First-principles data

When NbCr3Al2C2 (P3m1, No. 156) (biaxially strained by -3% in the (0001) plane, cell otherwise fixed) is calculated with HISS, the calculated E_gap is 0.00 eV. We ran HSE06+D3(BJ) on lutetium oxybromide (LuOBr) (Pmmn, No. 59) and found that its calculated E_gap is 5.71 eV. We ran rSCAN on K2In2S3Te (C2, No. 5) ((010) plane strained biaxially by +2%) and found that its calculated E_gap is 2.26 eV. We ran r2SCAN+rVV10 on nickel niobate (NiNb2O6) (P42/mnm, No. 136) and found that its calculated E_gap is 2.04 eV. In experiments on NiNb2O6 (columbite-type orthorhombic, Pbcn), the band gap is 2.2 eV. When rock-salt yttrium nitride (Fm-3m, No. 225) ([001] axis strained uniaxially by -1%) is calculated with PBE0, the calculated E_gap is 1.69 eV. Experimentally, unstrained YN (Fm-3m) has a band gap of 1.5 eV. We ran LDA on Ga3Al5N8 (P1) (P1 order with 58% unlike pairs) and found that its calculated E_gap is 3.35 eV. We ran HSEsol on LuVPO (Pmma, No. 51) ((100) plane strained biaxially by +1%) and found that its calculated E_gap is 1.02 eV. We ran PBEsol+DMFT on FeIr3Ga2 (P4/mmm, No. 123) (biaxially strained by +2% in the (110) plane, cell otherwise fixed) and found that its calculated E_gap is 0.00 eV. When Cs2Cu2HfSe4 (C2, No. 5) is calculated with HSE12s, the calculated E_gap is 0.96 eV. When RbK4CuBi2 (R-3m, No. 166) is calculated with HSE06, the calculated E_gap is 0.76 eV. We ran HSE06 on V3B2 (P4/mbm) (+0.8% biaxial strain in the (001) plane) and found that its calculated E_gap is 0.00 eV. Measurements on unstrained V3B2 (P4/mbm) find a band gap of 0 eV (metallic, no gap). We ran HSE06 on MgInAsSe (R3m, No. 160) and found that its calculated E_gap is 1.32 eV.